DFT results

* Ni₃O₄Pd (Fmmm): LDA (remark: doubtful: it includes the strain energy of another functional's geometry) ΔH_mix relative to PdO (P42/mmc) and NiO (P42/mmc) 9.304 meV per atom